1. amorphous InGaZnO4 (a-InGaZnO4), O atom (bonded to 1 In, 2 Ga and 1 Zn; 3.44 Å from the defect) at an O vacancy holding one H (charge +1; as H on metal; the missing O was bonded to 3 In and 1 Ga; nearest metals In at 1.9 Å, In at 2.1 Å, Ga at 2.4 Å, In at 2.4 Å and Ga at 3.3 Å): r2SCAN (remark: not checked against measurements; a learned potential made the glass; includes a lasting rearrangement of the glass; without the cell's charged background, about 0.2 eV higher per unit of positive charge; with the core hole its sign may differ) initial-state O 1s binding energy relative to the average for oxygen in the defect-free film 0.36 eV, ΔE_B(O 1s, initial state) with respect to the same site in the defect-free cell 0.04 eV